Calculated properties

Formula & Space group & Theory & Volume per atom [Å³ per atom] \\
\hline
AlF$_4$In & Pmc2$_1$ & r2SCAN & 14 \\
Be$_5$STe$_4$ & Cc & r2SCAN+rVV10 & 21 \\
Cu$_6$Pd$_3$Te$_5$ & I4/mmm & vdW-DF-cx & 18 \\
C$_3$Y$_4$ & I$\bar{4}$3d & r2SCAN+rVV10 & 17 \\